DFT results

KTl2InF6 (I4/m) | r2SCAN + spin-orbit coupling | energy separation of the spin-split valence bands: 0.00 meV | spin-splitting parameter α of the valence band: 0.00 eV Å | spin-orbit-induced spin splitting in the conduction band: 0.00 meV | conduction band spin splitting parameter αc: 0.00 eV Å
C14H16Cl2N2O6 (P-1, No. 2) | r2SCAN + spin-orbit coupling | energy separation of the spin-split valence bands: 0.00 meV | spin-splitting parameter α of the valence band: 0.00 eV Å | spin-orbit-induced spin splitting in the conduction band: 0.00 meV | conduction band spin splitting parameter αc: 0.00 eV Å
RbCdScS3 (P21/m, No. 11) | r2SCAN + spin-orbit coupling | energy separation of the spin-split valence bands: 0.00 meV | spin-splitting parameter α of the valence band: 0.00 eV Å | spin-orbit-induced spin splitting in the conduction band: 0.00 meV | conduction band spin splitting parameter αc: 0.00 eV Å
α-caesium lead chloride | r2SCAN + spin-orbit coupling | energy separation of the spin-split valence bands: 0.00 meV | spin-splitting parameter α of the valence band: 0.00 eV Å | conduction-band split-off energy: 1.70 eV | spin-orbit-induced spin splitting in the conduction band: 0.00 meV | conduction band spin splitting parameter αc: 0.00 eV Å
Sr2Sb2S5 (P21/c, No. 14) | r2SCAN + spin-orbit coupling | energy separation of the spin-split valence bands: 0.00 meV | spin-splitting parameter α of the valence band: 0.00 eV Å | spin-orbit-induced spin splitting in the conduction band: 0.00 meV | conduction band spin splitting parameter αc: 0.00 eV Å
LiAgPtCl6 (P-31c) | r2SCAN + spin-orbit coupling | energy separation of the spin-split valence bands: 0.00 meV | spin-splitting parameter α of the valence band: 0.00 eV Å | spin-orbit-induced spin splitting in the conduction band: 0.00 meV | conduction band spin splitting parameter αc: 0.00 eV Å
K2TiSi6O15 (P-1) | r2SCAN + spin-orbit coupling | energy separation of the spin-split valence bands: 0.00 meV | spin-splitting parameter α of the valence band: 0.00 eV Å | spin-orbit-induced spin splitting in the conduction band: 0.00 meV | conduction band spin splitting parameter αc: 0.00 eV Å
Sr3AlP3 (Cmce, No. 64) | r2SCAN + spin-orbit coupling | energy separation of the spin-split valence bands: 0.00 meV | spin-splitting parameter α of the valence band: 0.00 eV Å | spin-orbit-induced spin splitting in the conduction band: 0.00 meV | conduction band spin splitting parameter αc: 0.00 eV Å
Ba5Hf4S13 (I4/mmm, No. 139) | r2SCAN + spin-orbit coupling | energy separation of the spin-split valence bands: 0.00 meV | spin-splitting parameter α of the valence band: 0.00 eV Å | spin-orbit-induced spin splitting in the conduction band: 0.00 meV | conduction band spin splitting parameter αc: 0.00 eV Å
Cs2MgZn2Se4 (C2/m, No. 12) | r2SCAN + spin-orbit coupling | energy separation of the spin-split valence bands: 0.00 meV | spin-splitting parameter α of the valence band: 0.00 eV Å | spin-orbit-induced spin splitting in the conduction band: 0.00 meV | conduction band spin splitting parameter αc: 0.00 eV Å
SrLaAgS3 (Pnma) | r2SCAN + spin-orbit coupling | energy separation of the spin-split valence bands: 0.00 meV | spin-splitting parameter α of the valence band: 0.00 eV Å | spin-orbit-induced spin splitting in the conduction band: 0.00 meV | conduction band spin splitting parameter αc: 0.00 eV Å
MgCl2·2H2O (C2/m, No. 12) | r2SCAN + spin-orbit coupling | energy separation of the spin-split valence bands: 0.00 meV | spin-splitting parameter α of the valence band: 0.00 eV Å | spin-orbit-induced spin splitting in the conduction band: 0.00 meV | conduction band spin splitting parameter αc: 0.00 eV Å
NaAg2PSe4 (I-42m) | r2SCAN + spin-orbit coupling | energy separation of the spin-split valence bands: 3 meV | spin-splitting parameter α of the valence band: 0.15 eV Å | spin-orbit-induced spin splitting in the conduction band: 0.00 meV | conduction band spin splitting parameter αc: 0.06 eV Å
Ba11(CN2)2N6 (P42/mnm, No. 136) | r2SCAN + spin-orbit coupling | energy separation of the spin-split valence bands: 0.00 meV | spin-splitting parameter α of the valence band: 0.00 eV Å | spin-orbit-induced spin splitting in the conduction band: 0.00 meV | conduction band spin splitting parameter αc: 0.00 eV Å
C14H9N3O3 (P21, No. 4) | r2SCAN + spin-orbit coupling | energy separation of the spin-split valence bands: 0.00 meV | spin-orbit-induced spin splitting in the conduction band: 0.00 meV
TlPTeO5 (P-1, No. 2) | r2SCAN + spin-orbit coupling | energy separation of the spin-split valence bands: 0.00 meV | spin-splitting parameter α of the valence band: 0.00 eV Å | spin-orbit-induced spin splitting in the conduction band: 0.00 meV | conduction band spin splitting parameter αc: 0.00 eV Å